Calculations on oxygen vacancy near the HfSiO₄/Si(001) interface (0.4 Å into the amorphous HfSiO4 from interface 1, the upper (001) face of Si against HfSiO4, total charge +2, reaction: H in the O vacancy + H on a nearby anion → the vacancy + H2) with DFT-r2SCAN (remark: one path at one site in one model; not checked against measurements) yield a reverse barrier of 0.68 eV.

With DFT-r2SCAN, we obtain for an O vacancy near the interface of SiO₂-on-Si(001) (structure model 3) (5.7 Å into the amorphous SiO2 from interface 1, total charge 0, reaction: Si-Si + NH3 → Si-NH2 + H-Si) (remark: one path at one site in one model; an end point may not be fully relaxed; may include a change elsewhere in the stack; more than one step, with one saddle converged; not checked against measurements) a reverse barrier of 2.25 eV.

Calculations on a Si dangling bond (backed by two Si and one O) near the interface of HfO2 on Si(001) (0.4 Å into the Si from interface 1, the upper (001) face of Si against HfO2, total charge 0, reaction: Si-H + H′2 → Si-H′ + HH′) with RPBE (remark: one path at one site in one model; the products have a lower arrangement; the same calculation in HSE06 missed its lab check) yield a reverse barrier of 1.85 eV and a reaction energy (final less initial state) of 0.10 eV.

With RPBE//r²SCAN+rVV10, we obtain for the reaction O-Si(OEt)3* + H2O → O-Si(OH)(OEt)2* + EtOH (co-reactant's ligand exchange; following O-H* + Si(OEt)4 → O-Si(OEt)3* + EtOH; the grafted Si is bonded to two O of the surface) on hydroxylated monoclinic HfO₂(1̄11) with 2.3 terminal and 2.3 bridging OH/nm² (1.31 nm² cell) (remark: r2SCAN+rVV10 missed its lab check on barriers; a higher saddle may lie on the way; other bonds change too; the barrier may be largely the molecule's release from another site) a reverse barrier (from the adsorbed products) of 0.69 eV.

With HSE06-D3(BJ)//r²SCAN+rVV10 with a ωB97M-V cluster correction, we obtain for the reaction SiH2(NEt2)2 → SiH2(NEt2)* + NEt2* (dissociative adsorption) on pristine α-quartz SiO₂(0001) reconstructed to close the surface with siloxane bridges (1.44 nm² cell) (remark: r2SCAN+rVV10 missed its lab check on barriers; another bond may react more easily; may be largely strain; the saddle may be that of another motion) a reverse barrier of 0.00 eV.

Calculations on a regular Hf-O bond near the interface of amorphous HfO2 on amorphous SiO2 (2.1 Å into the amorphous HfO2 from interface 1, total charge 0, reaction: among the atoms of Hf-O + NH3, a step that breaks Hf-O, Hf-O, Hf-O, Hf-O, Hf-O, Hf-O, Hf-O and N-H and forms Hf-O, Hf-N, Hf-O and O-H) with RPBE (remark: one path at one site in one model; a more direct path may be much lower; an end point may not be fully relaxed; the climb out of an intermediate well exceeds this barrier; more than one step, with one saddle converged; not checked against measurements) yield a reverse barrier of 0.02 eV.

Calculations on the reaction Hf(NMe2)4 → Hf(NMe2)3* + NMe2* (dissociative adsorption) on bare AlN(101̄0) surface (0.93 nm² cell) with ωB97M-V//r²SCAN+rVV10 (remark: r2SCAN+rVV10 missed its lab check on barriers; a barrierless path may exist; a higher saddle may lie on the way; a lower path may exist; crowded by its periodic images; the saddle covers only a later part of the step; the saddle covers only part of the step) yield a reverse barrier of 0.18 eV.